Calculated properties

Within PBE+D4, the (11$\bar{2}$0) surface of ordered In$_{0.5}$Ga$_{0.5}$N [P3m1, No. 156] (film 8.4 angstroms in thickness) is found to have an electron affinity (EA) of 4.6 eV.

Within DFT-PBE, the (100) surface of ordered Cd$_{0.2}$Zn$_{0.8}$Te [I$\bar{4}$m2, No. 119] (film 4.4 angstroms in thickness) is found to have an electron affinity (EA) of 3.2 eV.